Computed values

compound, symmetry, system, functional, remark, result, measured
CaHg₂MgS₇Zn₃, Cm, at 0.5 GPa, r²SCAN, -, volume 23.0 Å³ per atom, -
SnSeTe, C2/m, -1% biaxial strain in the (100) plane, DFT-LDA, -, calculated band gap 0.00 eV, -
BaCaO₆Sn₂, P4/mmm, -, GW (G0W0 from HSE06), -, calculated smallest direct gap 3.798 eV, -
AuAlS2, P42/m, -, r2SCAN+D3(BJ), doubtful: it relaxed to a cell whose proportions differ from the given one's by over 8%, formation energy -0.79 eV per atom, -
AlGaP₂, P3m1, -, GGA-PBEsol, -, lowest optical phonon at the zone centre (negative if imaginary) 52.96 cm⁻¹; mean electronic relative permittivity 9.395; long-wavelength refractive index (mean over directions) 3.065, -
Mo₅NbTa₄, P4/mmm, -, r2SCAN-L, -, density of states within about 0.2 eV of the Fermi level 0.687 states/eV per atom, -
Ba2UAu2S5, C2/m, -, r²SCAN, doubtful: the cell isn't fully relaxed, volume 25.3 Å³ per atom, -
HgZn4S3Se2, Imm2, -, r2SCAN+SOC, -, calculated smallest direct gap 1.247 eV, -
C₁₀H₂₄Cu₂N₄O₈, P1̄, at 2 GPa, PET-OMat-S+D3(BJ) (machine-learned potential), not the ground state, lowest optical phonon at the zone centre (negative if imaginary) 27.79 cm⁻¹, -
Ag₂BiIn₅Ni₂, P3m1, +1.5% biaxial strain in the (0001) plane, SevenNet-0 (machine-learned potential), -, volume 22.0 Å³ per atom, -
CuAu-ordered copper indium sulfide, P4̄m2, -1.6% biaxial strain in the (001) plane, evGW0@r2SCAN, -, onset of strong absorption (10 per μm) 2.153 eV; reflectance at 589 nm 25.37 %; refractive index at 589 nm 2.960; extinction coefficient at 589 nm 0.428; refractive index at 193 nm 2.587; extinction coefficient at 193 nm 1.706, "unstrained CuInS2 (chalcopyrite, I-42d): refractive index = 2.6"
Be₈HfTi₃, Fmmm, on the lattice of Be8HfZr3, GGA-PBEsol, -, density of states within about 0.4 eV of the Fermi level 0.698 states/eV per atom, -
Al₅As₇Ga₃P, Pm, +1.6% uniaxial strain along [001], GGA-PBEsol, -, volume 22.7 Å³ per atom, -
CdNiPdSc, P4/nmm, -, r²SCAN, -, density 8.184 g/cm³; mean distance to the nearest neighbour 2.769 Å, -
AsGa₄In₃N₆, Cm, -, PET-OMat-S (machine-learned potential), without LO-TO splitting, highest zone-center phonon frequency 613 cm⁻¹, -
bismuth(III) telluride, R3̄m, at 2 GPa, r²SCAN, -, lattice constant a 4.381 Å; lattice constant c 29.16 Å; density 8.233 g/cm³; mean distance to the nearest neighbour 3.122 Å, "Bi2Te3 (tellurobismuthite, R-3m) at ambient pressure: a = 4.38, c = 30.6 Å (natural mineral, trace Se, X-ray powder diffraction); Bi2Te3 (tetradymite structure, R-3m) at ambient pressure: density = 7.86 g/cm³ (from X-ray cell)"
RuSiTi, Pnma, +2% uniaxial strain along [010], AM05, "doubtful: the average over energy may be far from the value at the Fermi level itself, and can even change the other way", density of states within about 0.4 eV of the Fermi level 0.557 states/eV per atom, -
BiTiZn, I4/mmm, -, vdW-DF-cx, doubtful: it includes the strain energy of another functional's geometry, formation energy -0.17 eV per atom, -
Mg₃S₂Sn₂Te₃, R3m, -, PET-OMat-S (machine-learned potential), -, volume 25.7 Å³ per atom, -
LiPt3, Pm-3m, -, PET-OMat-S (machine-learned potential), -, shear modulus (Hill average) 72.65 GPa; Young's modulus (Hill average) 193.4 GPa; elastic constant C11 253.6 GPa; elastic constant C12 159.4 GPa; elastic constant C44 97.12 GPa; Poisson's ratio (Hill average) 0.331, -
NaBiS2, R3m, -, TM, -, hole mass (harmonic mean over directions) 0.877 m_e, -
AuSbZr, Pnma, -, HSE, -, calculated band gap 0.00 eV, -
Cs₂H₅In, P4/mmm, +1% uniaxial strain along [110], BLYP, -, calculated band gap 1.76 eV, -
Na8SF6, R-3, -, DFT-LDA, -, calculated band gap 2.69 eV, -
MnNi2Ga, P4/mmm, -, GGA-PBEsol, -, density 8.566 g/cm³; mean distance to the nearest neighbour 2.517 Å; lattice constant a 3.721 Å; lattice constant c 3.390 Å; mean distance from the Mn site to its 12 nearest neighbours 2.555 Å, "MnNi2Ga (L2_1, Fm-3m): density = 8.14 g/cm³ (powder, X-ray density from cell with a = 5.823 A, X-ray diffraction)"
ReSe₂Te₄W₂, P3m1, -, r2SCAN+rVV10, doubtful, spin polarisation near the Fermi level 9.20 %; largest spin moment on one atom 0.271 μB, -
Si₄Ti₃V₂, P2₁/c, +1.5% biaxial strain in the (001) plane, r²SCAN, -, volume 14.7 Å³ per atom, -
Ga3AlPBi3, Pmm2, -, PET-MAD-S 1.6 (machine-learned potential), -, lowest optical phonon at the zone centre (negative if imaginary) 43.01 cm⁻¹, -
S₂Se₄Ti₂V, P3m1, -, DFT-LDA, -, density of states within about 0.2 eV of the Fermi level 0.499 states/eV per atom; spin polarisation near the Fermi level -22.71 %; largest spin moment on one atom 0.360 μB, -
Bi₄CaCs₄Mg₂Sr, C2, -, HSE, -, calculated band gap 1.19 eV, -
In₄STe₅, C2/m, -, optB88-vdW, -, calculated band gap 0.00 eV, -
STeTi, P3m1, on the lattice of HfSTe, r2SCAN+D3(BJ), -, mean distance to the nearest neighbour 2.580 Å; mean distance from the Ti site to its 3 nearest neighbours 2.451 Å, -